crystal	symmetry	system	method	remark	formation energy [eV per atom]
Ga1.25Sc0.75O3	C2/m	random alloy	r2SCAN meta-GGA	-	-2.7
Sc₀.₇₅Mg₀.₂₅Pd₃	Pm3̄m	substitutionally disordered alloy	r2SCAN meta-GGA	-	-0.8
In₀.₉₄₅Sb₀.₀₅₅P	F4̄3m	substitutionally disordered alloy	r2SCAN+rVV10	-	-0.3
ZrFeSi₀.₂₅P₀.₇₅	Pnma	substitutionally disordered alloy	r2SCAN meta-GGA	-	-0.9
Sb4Se3S3	P21/m	-	r2SCAN+rVV10	-	-0.3
Ge0.238Ti0.762O2	P42/mnm	random alloy	r2SCAN meta-GGA	-	-2.9
Zn2GaF8	P-1	-	r2SCAN+rVV10	-	-2.4
Ni0.75Cr0.25O	Fm-3m	random alloy	r2SCAN+U	The cell didn't keep the structure that is given, since it was strained by 4%, so its values are those of a distorted form	-1.3
NpB2C	R-3m	-	r2SCAN meta-GGA	-	-0.5
GeSb3	R-3m	-	r2SCAN+rVV10	-	0.1
Fe(OH)Cl	P2₁/c	-	r2SCAN+U+rVV10	-	-1.3
AgCuZnSiS₄	Pc	substitutionally disordered alloy	r2SCAN meta-GGA	-	-0.6